At the PBEsol level, rutile TiO2 ((111) film at -1% biaxial strain, space group C2/m, the ideal rutile cell's axes a ≤ b, single domain at 0 K and fixed strain) (remark: the same calculation in r2SCAN+rVV10 missed its lab check; functionals disagree over twofold along one direction; its symmetry isn't settled; undoped rutile TiO2 comes out much too soft) shows an isotropic average of the static dielectric tensor of 391, a static εr perpendicular to the film surface of 690, a static dielectric constant ε0 in the a direction of 282, a zero-frequency dielectric constant for E ∥ b of 282 and a static relative permittivity along the c axis of 610.
According to r²SCAN+rVV10, Br adsorbed on clean NiAl(110), coverage 1.1 nm⁻² (0.92 nm² cell) (remark: from a provisional projection) has a back-bond strength as mean ICOHP before modification, Al–Ni bonds that stay intact at surface Al bonding to 1 added Br of -1.42 eV and a ⟨ICOHP⟩ of intact Al–Ni backbonds, after modification, surface Al with 1 added Br of -1.29 eV.
According to HSE06, interstitial Ru in monoclinic HfO2 (P21/c) (charge +1, spin 1/2, about Ci symmetry, nucleus: O with 1 Ru at 2.06 Å and 3 Hf at 2.10 to 2.20 Å, 2.06 Å from the atom with the most spin, mean of 2 alike) has a smallest-magnitude principal value of the ¹⁷O hyperfine tensor of -0.39 MHz, a ¹⁷O principal hyperfine coupling constant (middle by magnitude) of 1.29 MHz, a ¹⁷O A-tensor eigenvalue of largest magnitude of -7.64 MHz and a core-polarisation term of the isotropic ¹⁷O HFCC of 0.71 MHz.
At the r²SCAN+rVV10 level, a vacant O site at the 180° domain wall lying in the (100) plane of the polar o-phase (Pca2₁) of Hf0.5Zr0.5O2 (with the tetragonal pattern reversed and the polar layers in register, cations ordered in planes that alternate along c, charge +1, defect at (0.25, 0.75, 0.25) of the non-polar parent's cell, 3-fold O site, one defect per 51 Å² of wall) (remark: not checked against measurements; uncorrected for its images' field, which can attract the wall) shows an energy difference between the two domains (absolute value) of 0.004 eV.
At the RPBE//rev-vdW-DF2 level, the reaction Al(C2H5)Cl* → Al(C2H5)* + Cl* on Al-terminated RuAl(100) (remark: this method puts whole depositions too far uphill) shows a reaction energy relative to isolated adsorbed species, without coadsorbate interactions of 0.39 eV.
At the HSE06 level, oxygen vacancy near the HfSiO4/Si(001) interface (5.7 Å into the amorphous HfSiO4 from interface 2, the lower (001) face of Si against HfSiO4, at a site bonded to 2 Si) (remark: one site in one model; a metastable level; not converged with the cell's size; a lower structure may be missing; this method missed its lab check) shows a defect level (+2/+1) above EV of silicon of 0.61 eV, a (+2/+1) charge transition level below the CBM of Si of 0.52 eV, a Fermi level above the amorphous HfSiO4 VBM at which charge states +2 and +1 have equal formation energy of 3.80 eV and a thermodynamic transition level (+2/+1), energy below the conduction band minimum of amorphous HfSiO4 of 2.10 eV.
At the HSE06 ΔSCF level, the mean line of the regular Ge atoms inside the Si0.5Ge0.5 in a stack of HfO2/SiO2/strained-Si0.5Ge0.5(001) stack (Si in-plane lattice parameter) (remark: one small model of the interface; the alloy is an ordered stand-in) shows a Ge 2p ΔBE, solid (vs. Si0.5Ge0.5 VBM) minus GeH4 gas (vs. vacuum level) of -7.75 eV.
At the r²SCAN with a full core hole level, an O atom (neighbours Zn at 1.97 Å (which has 4 O), Zn at 2.03 Å (4 O), In at 2.11 Å (6 O), In at 2.19 Å (6 O)) in amorphous InGaZnO4 (defect-free, quenched sample 1, 1 eV broadening, energy scale calibrated to ZnO's measured peak) (remark: not checked against measurements; a learned potential made the glass) shows an O K-edge absorption cross section at the 1st of 3 peaks of 1.09 Mb, a X-ray absorption cross-section σ at the 2nd of 3 O K-edge peaks of 0.84 Mb and an O K-edge XANES intensity at the top of peak 3 of 3 (as a cross section) of 0.58 Mb.
At the HSE06 at r²SCAN's lattice level, the nitrogen-carbon pair (NO–CO) in sapphire (Al2O3) (charge +3, C1 symmetry) shows a length of the defect's C-N bond of 1.285 angstrom.
According to HISS, vacant O site in amorphous Ga–Zn oxide (Ga:Zn = 5:1) (174-atom sample no. 7, Fermi level at the conduction band minimum, against ½O2) (remark: a learned potential made the glass; not checked against measurements; the highest saddle's energy is only estimated) has an E_form,min + E_mig (long-range), charge +2 of 6.13 eV.
At the r²SCAN-D4 on a saddle from the learned potential OrbMol-v2 level, the gas-phase protolysis RhH(CO)4 + HCl → RhCl(CO)4 + H2 (remark: not checked against measurements; DFT didn't confirm this saddle) shows a singlet TS electronic energy with respect to the isolated reactants of 141.9 kJ mol⁻¹.
According to rev-vdW-DF2 with HSE06 band edges, an interstitial magnesium atom (Mg_i) in bixbyite Sc2O3 (with the pure elements as reservoirs) (remark: a lower state may be missing; not checked against measurements) has a midgap formation energy of 0.12 eV and a favored charge state for the Fermi level at the gap center of 2 e.